compound  space group  functional  heat of formation [eV per atom]
CaMgBe4N4  P-3m1, trigonal  DFT (r2SCAN)  -1.2